First-principles data

formula & symmetry & case & method & remark & result \\
\hline
elementary step *AlH3(N(CH3)3) → *AlH3 + *N(CH3)3 on the (0001) surface of cobalt & - & - & r2SCAN+rVV10//rev-vdW-DF2 & this method puts whole depositions too far uphill & reaction energy relative to isolated adsorbed species, without coadsorbate interactions 0.85 eV \\
VSi2 & P6_222, No. 180 & freestanding 0.21-nm-thick (0001)-oriented thin film, 1 monolayer, 300 K, transport along [11-20] & PBEsol on rescaled r2SCAN geometries & not checked against measurements & ballistic Landauer conductance per unit width at μ − E_F = -0.2 eV 4.70 G₀/nm; ballistic Landauer conductance per unit width at μ − E_F = -0.1 eV 4.38 G₀/nm; ballistic Landauer conductance per unit width at μ − E_F = +0.1 eV 3.18 G₀/nm; ballistic Landauer conductance per unit width at μ − E_F = +0.2 eV 3.42 G₀/nm \\
isolated system of one neutral manganese atom and one neutral bismuth atom & - & lowest potential curve found, separated-atom asymptote set to zero & scalar-relativistic Hartree-Fock & not checked against measurements; lacks spin-orbit coupling, which matters here & pair potential V(r) at r = 1 Å 208.0 eV; pair potential V(r) at r = 1.1 Å 140.6 eV; pair potential V(r) at r = 1.2 Å 95.47 eV; pair potential V(r) at r = 1.3 Å 64.58 eV; pair potential V(r) at r = 1.4 Å 43.75 eV; pair potential V(r) at r = 1.5 Å 30.07 eV \\
borophosphosilicate glass (Si28B6P4O75, B:P:Si = 3:2:14) & - & reaction P=O + HF → P(F)-OH of one molecule with one P=O bond, at one 1.45 Å bond picked as typical, with the attacked P bonded to O at 1.45, O at 1.57, O at 1.57 and O at 1.58 Å, and the double bond's O to P at 1.45 Å, the 1st of 2 such & r2SCAN+rVV10 & this method missed its lab check on reaction energies; the glass is a bond-switching model & ΔE_rxn (vs. free molecule + empty glass, negative = favourable) -0.23 eV \\
a single Ru adatom on bare wurtzite ZnO(10-10) & - & - & r2SCAN+rVV10 & this method missed its lab check on barriers; the adatom is metastable, as it's lower once it enters or rearranges the surface; it may sink or react before it hops; a lower route may have been missed; functionals disagree on its spin & hopping diffusion barrier E_hop along the lowest-barrier direction 0.284 eV \\
C & Fd-3m & F on C's site, net spin 0 μB at charge +1 and 1 μB at charge 0 & r2SCAN & this method missed its lab check & (+1/0) CTL above the VBM 0.84 eV; (+1/0) CTL below the CBM 3.52 eV \\
amorphous oxide with a metal composition of In:Ga:Zn = 5:1:6 & - & Ga atom (bonded to 4 O at 1.85 to 1.89 Å), non-defective cell, melt-quench realization 3 & r2SCAN with semicore states & such values missed their lab check; a learned potential made the glass & ⁷¹Ga NMR quadrupolar coupling parameter C_Q 25.0 MHz \\
aqueous Y(OH)2(H2O)-OY(OH)2(H2O) + HF + H3O⁺ reaction (Y–O cleavage, Y2O3 cluster model) & - & route starting with metal binding of the new group, in 1 M pre-associated etchant with 3 extra explicit solvent waters & PBE0-D3(BJ)/SMD//B3LYP-D4 & this method missed its lab check; the change with temperature is unreliable; rough, as its top isn't a saddle; the metal has fewer neighbors than in many solids, so may react far more easily than its film; the metal may hold too few waters; ωB97M-V's barriers on metals are below measured ones; forms with a further bridge, which can be much lower, were left out & log10 of the Eyring rate constant per bond (s⁻¹) at 80 °C and 1 M preassociated etchant 8.0 \\
gas-phase dissociative ionization e⁻ + MoO2(NEt2) → MoO(NEt2)⁺ (rearranged) + O + 2 e⁻ & - & - & PBE0-D3(BJ)//ωB97X-D3(BJ) & not checked against measurements & thermochemical threshold at 0 K 13.11 eV \\
ζ-Fe2N-type V2C & - & r2SCAN-optimized geometry with lattice parameters a < c < b & r2SCAN & - & ρ₀λ product along a (constant mean free path approximation) 17.4 ×10⁻¹⁶ Ω m²; (ρ₀λ)_b, constant mean free path 27.2 ×10⁻¹⁶ Ω m²; ρλ along the c axis at constant λ 17.0 ×10⁻¹⁶ Ω m²; ρ_0λ from the directionally averaged conductivity in the constant-mean-free-path approximation 19.6 ×10⁻¹⁶ Ω m² \\
isolated slab with 6 metal-atom layers built from bulk P21/c Hf0.5Zr0.5O2 in the (010) orientation & - & alternately stacked Hf and Zr planes, 2 Cl replacing one O at a coverage of 1 substitution(s) per 27 Å² cell on each face & HSE06 on r2SCAN+rVV10 geometries & this method missed its lab check; the k-mesh can miss a band edge & depth of the bulk valence band maximum below the higher of the two surface vacuum levels 9.31 eV; ionisation potential from the bulk valence band maximum at the lower-vacuum-level face 8.84 eV \\
4H-SiC & P6_3mc, No. 186 & Cl substituting for C, C_h site, net magnetic moment 0 μB when the charge is +1 and 1 μB when it is 0 & r2SCAN & the spin is unsure; this method missed its lab check & (+1/0) CTL above the VBM 2.04 eV; (+1/0) CTL below the CBM 0.56 eV \\
Ru(0001), with a quarter layer of O in hcp hollows (2×2) & - & Ga atom (bonded to 3 C, and to O of the surface) of intact adsorbed GaMe3, coverage 0.99 per nm² & r2SCAN+rVV10 & at best metastable, as a reacted form is lower & length of the shortest gallium–carbon bond 1.97 Å; longest Ga–C bond 2.03 Å; d(Ga–O_surf) 2.12 Å; perpendicular height above the outermost heavy atom of the adsorbate-free substrate 2.1 Å \\
the reaction MoO(PhEt)* → MoO* + PhEt* on Mo(111) & - & PhEt: ethylbenzene & rev-vdW-DF2 & this method puts whole depositions too far uphill & reaction energy relative to isolated adsorbed species, without coadsorbate interactions 0.32 eV \\
amorphous Si3N4 with surface densities of 4.3 NH2 and 4.3 NH per nm² & - & phenol adsorbed, 1.16 nm² surface unit cell, gas-phase pressure of 10 Pa & transition-state theory on optB88-vdW//r2SCAN+rVV10 & not checked against measurements; one patch of a glass that a learned potential made; the slab has a lower form & log10 of the equilibrium site occupancy (fraction of sites) by the intact molecule at 250 °C, neglecting reactions -3.1 \\
bare TiN(100) & - & reaction MoCl5 → MoCl4* + Cl* at a full inhibitor layer of butanethiol (bound by BuSH → C4H9S* + ½ H2; 5.6 per nm²), 1.78 nm² cell & r2SCAN+rVV10 & other bonds change too; the inhibitors move aside, over an unknown barrier; the reference layer relaxed to a lower form & Bader charge of the reacting Ti atom at the transition state 1.93 e; Bader charge of the reacting Mo atom at the transition state 1.42 e; Bader charge of the reacting Cl atom at the transition state -0.65 e \\
gas-phase reaction HfCp2Cl2 + HF → HfCpFCl2 + CpH & - & - & transition-state theory on r2SCAN-D4//PBE0-D3(BJ) & not checked against measurements; the barrier from the reactants' complex may be much higher & common logarithm of the pseudo-unimolecular rate constant in s⁻¹ at 200 °C with the co-reactant at 100 Pa -4.4; common logarithm of the pseudo-unimolecular rate constant in s⁻¹ at 300 °C with the co-reactant at 100 Pa -3.2; common logarithm of the pseudo-unimolecular rate constant in s⁻¹ at 400 °C with the co-reactant at 100 Pa -2.3 \\
InF3(01-12) surface & - & reaction In* + 3 F* + 3 SiCl4(g) → In vacancy + InCl3(g) + 3 SiFCl3(g) at a top In atom (originally bonded to 6 F), simulation cell with a 1.17 nm² cross-section parallel to the surface & r2SCAN+rVV10 & this method missed its lab check on which materials etch & overall reaction energy, normalised to the number of atoms removed 1.60 eV \\
reaction Mo((CH3)3CNH)(NH3)* → Mo((CH3)3CNH)(NH2)* + H* on Mo/N-terminated β-Mo2N(001) & - & - & harmonic transition-state theory on RPBE//rev-vdW-DF2 & the program warned about an electronic state & log10 of the forward rate constant in s⁻¹ at 200 °C 6.1; log10 of the forward rate constant in s⁻¹ at 300 °C 7.2; log10 of the forward rate constant in s⁻¹ at 400 °C 8.0; log10(k_rev/s⁻¹) at 300 °C, per site at unit coverages -1.4 \\
amorphous gallium-zinc oxide (1:1 Ga:Zn) & - & O atom (neighbours Ga at 1.85 Å (which has 4 O), Ga at 1.86 Å (5 O), Ga at 1.96 Å (4 O); 2.92 Å from the defect) at an O vacancy (charge +1; the missing O was bonded to 2 Ga and 1 Zn; nearest metals Ga at 1.8 Å, Ga at 1.9 Å, Zn at 2.6 Å, Ga at 3.5 Å and Ga at 3.8 Å) & r2SCAN & not checked against measurements; a learned potential made the glass; this form is never the stable one in HSE06 & Fermi contact coupling A_iso of ¹⁷O -32.3 MHz; principal value of A(¹⁷O) with the smallest magnitude -22.1 MHz; intermediate-magnitude ¹⁷O A-tensor principal component -22.1 MHz; ¹⁷O hyperfine coupling A_zz (largest-magnitude principal value) -52.7 MHz \\
the aqueous reaction Si(NH2)2(NHSiH3)2 + H3PO4 → NH3 + Si(NH2)(NHSiH3)2(OP(O)(OH)2) & - & undissociated molecules at 1 mol/L in pure water, no explicit solvent & DLPNO-CCSD(T)/CBS//B3LYP-D4 plus ωB97M-V/SMD solvation & checked against only a few measurements & Gibbs free energy of reaction at 25 °C -70.6 kJ/mol \\
aqueous species TaF(OH)5⁻ & - & octahedral structure, 2S + 1 = 1 & B3LYP-D4/C-PCM with 12 explicit outer waters & - & d_avg(Ta–F) 1.977 Å; mean tantalum–oxygen distance for coordinated OH⁻ 1.997 Å; number of hydrogen bonds donated to outer-sphere water molecules 5; total number of HBs accepted from the outer solvating waters 7 \\
gas-phase reaction CoCp2 + Si(OH)4 → Co(OSi(OH)3)Cp + CpH & - & second reactant: a molecular model of a silanol, in a model with no Si-H; surface modeled: silica & ωB97M-V//ωB97X-D3(BJ) & not checked against measurements & heat of reaction ΔH at 298 K 59.1 kJ/mol; ΔG of reaction at 100 °C and 1 bar 43.3 kJ/mol; ΔG of reaction at 200 °C and 1 bar 40.2 kJ/mol; ΔG of reaction at 300 °C and 1 bar 37.3 kJ/mol; ΔG of reaction at 400 °C and 1 bar 34.6 kJ/mol \\
H-terminated Si(001)-(2×1) & - & reaction GeCl2(g) + H* → GeHCl2* (insertion in a surface bond) at a surface Ge atom next to Si, calculated in a cell of 2.36 square nanometers & RPBE//r2SCAN+rVV10 & not checked against measurements & E(pre-reaction complex) − E(surface) − E(gas-phase reactant) 0.26 eV; E(product) − E(separated reactants) -0.33 eV \\
the reactant complex of the gas-phase ligand exchange RuOF4 + AlCl3 → RuOClF3 + AlCl2F & - & singlet & ωB97X-D3(BJ) & - & entropy relative to the separated reactants at 298 K and 1 bar -149.2 J/(mol K); sum of Hirshfeld charges on the atoms of the first reactant 0.27 e \\
the reaction Al(C2H5)(MeCp)* → Al(C2H5)* + (MeCp)* on Al/Sc-terminated Al3Sc(111) & - & - & harmonic transition-state theory on optB88-vdW//rev-vdW-DF2 & the same calculation in rev-vdW-DF2 missed its lab check on barriers & log10 of the forward rate constant in s⁻¹ at 200 °C 11.0; log10 of the forward rate constant in s⁻¹ at 300 °C 11.2; log10 of the forward rate constant in s⁻¹ at 400 °C 11.3; log10(k_rev/s⁻¹) at 300 °C, per site at unit coverages 4.8 \\
amorphous oxide with a metal composition of In:Ga:Zn = 3:2:1 & - & O atom (bonded to 2 In, 1 Ga and 1 Zn; to 2 Ga and 1 Zn without the defect; 3.14 Å from the defect) at an O vacancy (charge +2; the missing O was bonded to 2 In and 2 Ga; nearest metals In at 2.2 Å, Ga at 2.2 Å, Ga at 2.3 Å, In at 2.4 Å and In at 3.0 Å) & HSE06 on r2SCAN geometries & such values missed their lab check; a learned potential made the glass; includes a lasting rearrangement of the glass; the sign means little, as η is near 1 & oxygen-17 quadrupolar coupling C_Q -2.80 MHz \\
shorted capacitor of wurtzite Al0.67Sc0.33N (0001) on Ti-ended TiN(111) and under Ru(0001) & - & 8 cation planes thick, ordered alloy with zigzag chains of the rarer cation, rock-salt TiN and hcp Ru strained to fit the film, abrupt single-domain model, polarized toward the top interface & r2SCAN+rVV10 & not checked against measurements; the bottom electrode is strained by up to 5.6% & normal component of the zero-field polarization for the geometry of the film's central layers, measured from the centrosymmetric layered hexagonal structure 111.7 μC/cm2; electric displacement field at the center of the film 114.4 μC/cm2; through-thickness strain in the middle of the film relative to bulk strained to the same in-plane lattice 0.7 % \\
Zr-N bond-breaking reaction in wet etching of an oxidized zirconium nitride surface (modeled as the cluster ZrF3-NHZr(OH)3) by aqueous HF2⁻ & - & 3 additional explicit water molecules, 1 M etchant, pathway in which the metal first binds the incoming group & PBE0-D3(BJ)/SMD//B3LYP-D4 & this method missed its lab check; includes the metal's uptake of water; the metal may hold too few waters; forms with a further bridge, which can be much lower, were left out & ΔG of the reactant complex vs. separated reactants (25 °C) -122.8 kJ/mol; ΔG‡(TS1) vs. separated reactants (Zr–F formation, 25 °C) -101.1 kJ/mol; relative free energy ΔG of IM1 at 25 °C (bond still intact, new ligand other than water at the metal centre, separated reactants taken as zero) -173.3 kJ/mol; G(TS2) − ΣG(isolated reactants) for the Zr–F bond-forming step at 25 °C -135.0 kJ/mol; relative Gibbs energy ΔG of INT2 (bond uncleaved, incoming non-water group bound to the metal, 25 °C, separated reactants as zero) -208.0 kJ/mol; ΔG(separated reactants → Zr-N cleavage TS3) at 25 °C -132.4 kJ/mol \\
the reaction Ti(CH3C(CH2)CH3)Br3* → TiBr3* + CH3C(CH2)CH3* on Al-terminated γ-TiAl(110) & - & - & optB88-vdW//rev-vdW-DF2 & this method puts whole depositions too far uphill & reaction energy relative to isolated adsorbed species, without coadsorbate interactions -0.10 eV \\
a-SiO2 slab with 4.1 surface OH per nm² & - & reaction C8H11O2Si* + H2 → C8H12O2Si + H* at a full inhibitor layer of trimethoxy(phenyl)silane (bound by SiPh(OMe)3 + H* → SiC8H11O2* + CH4O; 2.1 per nm²), cell footprint 1.45 nm² & r2SCAN+rVV10 & this method missed its lab check on layers' densities and losses; one patch of a glass that a learned potential made; the slab has a lower form & reaction barrier from the adsorbed state 2.57 eV; E_TS relative to the separated reactants 2.54 eV; reaction energy with the products still adsorbed, referenced to the separated reactants 1.12 eV; net reaction energy with reactants and products at infinite separation 1.88 eV; desorption energy E_des of the gas-phase product 0.76 eV \\
Sc-substituted wurtzite GaN (25% cation-site substitution) & - & (0001)-oriented film at +2% epitaxial strain, biaxial, one Ga36Sc12N48 special quasirandom structure, uniform switching through the hexagonal layered (h-BN-type) phase & r2SCAN+rVV10 & not checked against measurements & energy barrier for polarization reversal 282.1 meV per formula unit; ΔE(reversed − initial), same dopant site occupancy 2.6 meV per formula unit \\